Simulation summary

* BaFe2O6 in P-31m: PBEsol (remark: not the ground state) bulk modulus 107 GPa
* MgMnCo4Au2N2 in I4/mmm: PBEsol calculated energy band gap 0.0 eV